Calculated properties

Task: estimate the PBEsol result for PbGeC<sub>2</sub> in P-4m2, no. 115 (under uniaxial strain of -2% in the [110] direction).
Answer: lowest zone-centre optic mode frequency (negative when imaginary) 133.3 cm⁻¹

Q: What does PBE give for a sheet of Bi2Se2Te?
A: The lowest zone-centre optic mode frequency (negative when imaginary) is 38.61 cm⁻¹.

Q: What does PW91 give for fluorite-type cobalt disilicide (P = 6 GPa)?
A: The lowest zone-centre optic mode frequency (negative when imaginary) is 340.6 cm⁻¹.

Q: What does MACE-MPA-0 (machine-learned potential) give for AlB2-type ThAl<sub>2</sub>?
A: The lowest zone-centre optic mode frequency (negative when imaginary) is 142.6 cm⁻¹.